## As3Ga2In5P4 in #8, indium-site lead (PbIn) (site 5 of 5), 1/10 substitution
PBEsol results
calculated HOMO-LUMO energy gap ΔEHL: 0.000 eV

## β-cristobalite O2Si in #122, silicon-site niobium (NbSi), 1/16 substitution
DD-r2SCANH results
calculated HOMO-LUMO energy gap ΔEHL: 5.747 eV
total magnetic moment per cell: 1 Bohr magnetons
max. atomic spin moment ms: 0.550 Bohr magnetons

## PbPdF4 in I4/mcm, Fe substituting for Pd, 1 in 4
HSE06 results
calculated HOMO-LUMO energy gap ΔEHL: 1.935 eV
total magnetic moment per cell: 4 Bohr magnetons
max. atomic spin moment ms: 3.581 Bohr magnetons

## Ga2Sn3Sr3 in #11, tin-site germanium (GeSn) (9-fold site), 1/12 substitution
HISS results
calculated HOMO-LUMO energy gap ΔEHL: 0.000 eV

## HfN2OTi in #107, titanium-site vanadium, 1/5 substitution
HSE06 results
calculated HOMO-LUMO energy gap ΔEHL: 1.941 eV
total magnetic moment per cell: 1 Bohr magnetons
max. atomic spin moment ms: 0.952 Bohr magnetons

## rhombohedral AlLaO3 in #167, aluminum-site nickel (NiAl), 7.14% Ni substitution
PBEsol results
calculated HOMO-LUMO energy gap ΔEHL: 0.000 eV

## CdSn5Te6 in #12
GAM results
calculated HOMO-LUMO energy gap ΔEHL: 0.000 eV

## As4GaIn3 in #38, arsenic-site germanium (GeAs) (site 4 of 5), 1/16 substitution
r2SCAN results
calculated HOMO-LUMO energy gap ΔEHL: 0.000 eV

## chalcopyrite CuGaTe2, gallium-site lead (PbGa), 1/8 substitution
SOGGA11 results
calculated HOMO-LUMO energy gap ΔEHL: 0.000 eV

## Bi2NaO6Sc in #146
r2SCAN0 results
calculated HOMO-LUMO energy gap ΔEHL: 3.019 eV

## stannite Cu2HgGeS4 in I-42m, P substituting for Hg, 1 in 4
HSE06 results
remark: doubtful: the run may have ended in a false, metastable or unconverged electronic or spin state
calculated HOMO-LUMO energy gap ΔEHL: 0.000 eV
total magnetic moment per cell: 0.500 Bohr magnetons
max. atomic spin moment ms: 0.179 Bohr magnetons

## palmierite-type Ba3O8V2, vanadium-site lutetium (Lu_V), 1/4 substitution
PBEsol results
calculated HOMO-LUMO energy gap ΔEHL: 0.017 eV

## Cu2S3SeSnZn in #1, sulfur-site oxygen (OS) (site 2 of 3), 1/12 substitution
PBEsol results
calculated HOMO-LUMO energy gap ΔEHL: 0.037 eV

## B2O6PbRa in #148, neutral copper interstitial (Cu_i), supercell size: 30 atoms
HSE06 results
calculated HOMO-LUMO energy gap ΔEHL: 0.000 eV

## Ga4NP3 in #160, phosphorus-site silicon (SiP) (site 2 of 3), 1/12 substitution
HSE06 results
calculated HOMO-LUMO energy gap ΔEHL: 0.000 eV

## HfO4Zr in #88, neutral vacant zirconium site (VZr), supercell size: 24 atoms
mBJ results
calculated HOMO-LUMO energy gap ΔEHL: 3.372 eV